| formula | system | method | remark | adsorption energy of the intact molecule, negative when bound [eV] |
|---|---|---|---|---|
| a-SiO$_2$ (4.1 OH/nm²) | (cyclopentadienyl)tris(dimethylamido)hafnium adsorbed on a full inhibitor layer of butanoic acid (bound by nPrCOOH + OH* → C4H7O2* + H2O; 3.4 per nm²), slab cell with a surface area of 1.45 nm² | HSE06-D3(BJ)//r2SCAN+rVV10 | not checked against measurements; one patch of a glass that a learned potential made; the slab has a lower form | -0.90 |